DFT results

1. tetragonal Zr$_{2}$Si(001) grown on rock-salt NdSb(100): r2SCAN+rVV10 ideal work of separation (W$_{sep}$) 2.24 J m⁻², shortest interfacial contact distance 3.25 Å, contact potential difference Φ(film) − Φ(substrate) 0.21 eV
2. L12 VRh$_{3}$(100) grown on cubic PbTiO$_{3}$(100): r2SCAN+rVV10 (remark: this method failed a lab check: work of separation) ideal work of separation (W$_{sep}$) 3.41 J m⁻²
3. Ag(111)–La-terminated La$_{2}$SiO$_{5}$(010) (X1 oxyorthosilicate type) interface: r2SCAN+rVV10 (remark: this method failed a lab check: a work of adhesion's change between two substrates) separation work 0.65 J m⁻², work of adhesion W$_{ad}$ (at most 2γ_metal) 0.65 J m⁻², equilibrium contact angle 118 deg
4. tetragonal Pd$_{4}$S(001) grown on rhombohedral Ga$_{2}$O$_{3}$(01$\bar{1}$2): r2SCAN+rVV10 (remark: this method failed a lab check: work of separation) ideal work of separation (W$_{sep}$) 1.85 J m⁻²
5. CrB-type NiB(010) grown on orthorhombic ZrGe$_{2}$(010): r2SCAN+rVV10 ideal work of separation (W$_{sep}$) 2.72 J m⁻², shortest interfacial contact distance 2.51 Å, contact potential difference Φ(film) − Φ(substrate) 1.43 eV
6. orthorhombic TiGe$_{2}$(010) grown on hexagonal WN(0001): r2SCAN+rVV10 ideal work of separation (W$_{sep}$) 4.74 J m⁻², shortest interfacial contact distance 2.53 Å, contact potential difference Φ(film) − Φ(substrate) -0.59 eV
7. tetragonal Ta$_{2}$Ni(110) grown on hexagonal CaAgP(10$\bar{1}$0): r2SCAN+rVV10 (remark: this method failed a lab check: work of separation) ideal work of separation (W$_{sep}$) 3.27 J m⁻²
8. TiN(001)–YAlO$_{3}$(001) (orthorhombic perovskite type) interface: r2SCAN+rVV10 (remark: this method failed a lab check: a work of adhesion's change between two substrates) separation work 1.50 J m⁻², work of adhesion W$_{ad}$ (at most 2γ_metal) 1.50 J m⁻², equilibrium contact angle 99 deg
9. monoclinic CuNbO$_{3}$(110) grown on tetragonal SnO$_{2}$(110): r2SCAN+rVV10 ideal work of separation (W$_{sep}$) 1.77 J m⁻², shortest interfacial contact distance 2.07 Å
10. cubic TiC(100) grown on bcc Mo(100): r2SCAN+rVV10 ideal work of separation (W$_{sep}$) 5.41 J m⁻², shortest interfacial contact distance 2.05 Å, contact potential difference Φ(film) − Φ(substrate) 0.71 eV
11. tetragonal PdSe(100) grown on CdSb-type ZnAs(001): r2SCAN+rVV10 ideal work of separation (W$_{sep}$) 1.41 J m⁻², shortest interfacial contact distance 2.44 Å, interface dipole 0.65 eV
12. MoSi2-type TaNi$_{2}$(110) grown on hexagonal TlInS$_{2}$(0001): r2SCAN+rVV10 (remark: this method failed a lab check: work of separation) ideal work of separation (W$_{sep}$) 0.81 J m⁻²
13. cubic SrPd$_{2}$(100) grown on cubic BaO(100): r2SCAN+rVV10 (remark: this method failed a lab check: work of separation) ideal work of separation (W$_{sep}$) 1.30 J m⁻²
14. P21/m ZrS3(001) on F-43m ZnTe(110): r2SCAN+rVV10 ideal work of separation (W$_{sep}$) 0.23 J m⁻², shortest interfacial contact distance 3.71 Å, interface dipole 0.02 eV
15. P63/mmc Co(0001) on Fm-3m SrCl2(111): r2SCAN+rVV10 (remark: this method failed a lab check: work of separation) ideal work of separation (W$_{sep}$) 0.57 J m⁻²
16. tetragonal TiAl$_{3}$(101) grown on orthorhombic Ba$_{2}$ZnAs$_{2}$(110): r2SCAN+rVV10 (remark: this method failed a lab check: work of separation) ideal work of separation (W$_{sep}$) 0.89 J m⁻²
17. cubic ZnAl$_{2}$O$_{4}$(110) grown on cubic GaN(110): r2SCAN+rVV10 ideal work of separation (W$_{sep}$) 1.84 J m⁻², shortest interfacial contact distance 1.85 Å, interface dipole -0.36 eV
18. monoclinic HfTe$_{3}$(001) grown on cubic YMg(100): r2SCAN+rVV10 ideal work of separation (W$_{sep}$) 2.54 J m⁻², shortest interfacial contact distance 2.87 Å, contact potential difference Φ(film) − Φ(substrate) 1.88 eV
19. α-BaCu$_{2}$S$_{2}$(100) grown on monoclinic As$_{2}$Te$_{3}$(100): r2SCAN+rVV10 ideal work of separation (W$_{sep}$) 0.84 J m⁻², shortest interfacial contact distance 2.64 Å, interface dipole 0.44 eV
20. Pb(001)–HfO$_{2}$($\bar{1}$11) (baddeleyite structure) interface: r2SCAN+rVV10 (remark: this method failed a lab check: a work of adhesion's change between two substrates) separation work 0.45 J m⁻², work of adhesion W$_{ad}$ (at most 2γ_metal) 0.45 J m⁻², equilibrium contact angle 92 deg
21. HfO$_{2}$(010) [Pbca] grown on cubic Cs$_{2}$TeCl$_{6}$(100): r2SCAN+rVV10 ideal work of separation (W$_{sep}$) 0.37 J m⁻², shortest interfacial contact distance 2.74 Å, interface dipole 3.31 eV
22. monoclinic Ca$_{3}$V$_{2}$O$_{8}$(100) grown on monoclinic GeS$_{2}$(001): r2SCAN+rVV10 ideal work of separation (W$_{sep}$) 0.41 J m⁻², shortest interfacial contact distance 1.88 Å, interface dipole -0.82 eV
23. orthorhombic Co$_{2}$Si(101) grown on monoclinic ZrSe$_{3}$(001): r2SCAN+rVV10 (remark: this method failed a lab check: work of separation) ideal work of separation (W$_{sep}$) 1.65 J m⁻²
24. orthorhombic TiSi(210) grown on orthorhombic Ti$_{9}$Se$_{2}$(010): r2SCAN+rVV10 ideal work of separation (W$_{sep}$) 2.26 J m⁻², shortest interfacial contact distance 2.52 Å, contact potential difference Φ(film) − Φ(substrate) 0.41 eV